## ZrNbSn (I4/mmm)
DFT-PBEsol results
lowest optical-branch frequency at the BZ center (negative for an imaginary mode): 85.11 cm^-1

## Co<sub>2</sub>Cu<sub>5</sub> (R-3m)
v2-sregTM results
electronic density of states near the Fermi level (within about 0.4 eV): 0.495 states/eV per atom
spin polarization around the Fermi energy: -38.81 %
max. atomic spin moment m<sub>s</sub>: 1.696 μB

## FrCuO(100) (Cmcm), 12.2 Å film
r²SCAN+D4 results
surface formation energy: 0.3 J/m2

## In3GaP3As (Amm2), neutral Ga-on-As antisite, 32-atom cell
DFT-HSE06 results
remark: doubtful: the moment doesn't fit the electron count, so bands are partly filled on this k-mesh
computed widest DOS gap near the Fermi level E<sub>F</sub>: 0.364 eV
computed E<sub>LUMO</sub> − E<sub>HOMO</sub>: 0.000 eV
net spin magnetisation per cell: 0.999 μB
max. atomic spin moment m<sub>s</sub>: 0.154 μB

## Na<sub>2</sub>AgAuTe<sub>2</sub>(11-20) (P-6m2), 9.3 Å film
rMGGAC results
E<sub>vac</sub> − E<sub>CBM</sub>: 3.1 eV

## Y<sub>4</sub>AsTe<sub>3</sub> (I4/mmm)
DFT-r2SCAN results
lattice constant a: 6.073 Å
lattice parameter c: 12.27 Å
ρ: 5.972 g/cm^3
mean distance to the closest neighbouring atom: 2.946 Å
minimum interatomic distance: 2.788 Å

## Ta<sub>2</sub>PdSe<sub>6</sub> (C2/m), neutral Ta vacancy defect (Vac<sub>Ta</sub>), 27-atom cell, from the pure elements
r²SCAN+rVV10 results
formation energy E<sub>f</sub>: 5.6 eV

## WCo<sub>4</sub>Rh<sub>4</sub> (Cm)
DFT-PBEsol results
V/N: 12 Å^3/atom